Compound  Symmetry  Theory  Result
VBi3  Cmce  r2SCAN+rVV10  density 10.60 g/cm³; energy above competing phases 103 meV/atom; cohesive energy 3.06 eV/atom; states at Fermi level 0.62 per eV per atom
Mn2Sn  Fm-3m  r2SCAN+rVV10  density 5.89 g/cm³; cohesive energy 3.38 eV/atom
AlSb₃Sn₃  No. 156  r2SCAN+rVV10  density 5.98 g/cm³; energy above competing phases 67 meV/atom; cohesive energy 3.23 eV/atom; states at Fermi level 0.22 per eV per atom
B₅BaBe  No. 99  r2SCAN  density 3.96 g/cm³; energy above competing phases 211 meV/atom; cohesive energy 5.46 eV/atom; states at Fermi level 0.26 per eV per atom